RbCdCl3 (Pnma)
functional: r2SCAN
net moment: 0.0 μB/atom

oxygen in Al38Ga9In1N48
functional: VASP (PBEsol, Makov-Payne)
(+/−) depth: -0.438 eV
optical ionisation energy: 0.213 eV

Si: silicon with 1 As, 1 F and 2 H added, and 2 Si removed, structure 2be13a
functional: our DFT code (PBEsol)
energy from the start: -1.46 eV

tetragonal Yb2SbH (P4/nmm, no. 129)
functional: r²SCAN+rVV10
volume: 21 Å³/atom

B(C(C(F)(F)F)C(F)(F)F)(N(C)CC(F)(F)F)2, 450 °C
functional: B3LYP-D3(BJ)
reaction energy on oxide: -0.73 eV

rhombohedral Ba2Pd3Tl (R-3m, no. 166), (11-20) surface plane
functional: r2SCAN
work function: 2.7 eV

monoclinic K2BeH4 (P21/m, no. 11)
functional: r²SCAN+rVV10
density: 1.37 g/cm³
energy above competing phases: 30 meV/atom
cohesive energy: 2.52 eV/atom

tetragonal YNbO4 (I41/amd, no. 141)
functional: r2SCAN
density: 4.67 g/cm³
energy above competing phases: 121 meV/atom
cohesive energy: 6.99 eV/atom
measured: YNbO4 (C2/c): density = 5.52 g/cm³

tetragonal CsNaWO4 (I-4, no. 82)
functional: r2SCAN
net moment: 0.0 μB/atom

orthorhombic LiTi2Os3Si3 (Amm2, no. 38), (011) surface plane
functional: PET-MAD, on structures that it relaxed and DFT didn't
remark: on the Ti side of (011), nearest to Si and Ti
barrier to splitting adsorbed N2 by a learned potential, which relaxed the structures: 0.56 eV
transition-state energy for splitting N2 by a learned potential, which relaxed the structures: -0.83 eV
energy of N2's fragments side by side by a learned potential, which relaxed the structures: -2.54 eV

monoclinic NeAs4XeO6 (Cm, no. 8)
functional: HSE06
theoretical least direct gap: 5.69 eV

RbAlO2 (I-42d)
functional: r2SCAN
electronic permittivity by r2SCAN: 2.71

orthorhombic Rb2Pd3S4 (Fmmm, no. 69)
functional: HSE06
theoretical least direct gap: 2.32 eV

Cu: the Cu(111) surface with 3 O and 3 H added, structure 6a3cdc
functional: our DFT code (PBEsol)
energy from the start: -3.28 eV

crystal of GaSe with phosphorus doping of 10^18 per cm³, thermally annealed at 500 °C following 850 °C growth at anion share 1 under hydrogen at 10^−2 bar
functional: VASP (PBEsol with hybrid band edges)
log10 of the holes per cm³: 15.27
log10 of the compensating charge per cm³: 17.24
supersaturation: 0.0538 eV

hexagonal CsKMg2Cl6 (P-6m2, no. 187)
functional: r²SCAN+rVV10
theoretical band gap: 5.9 eV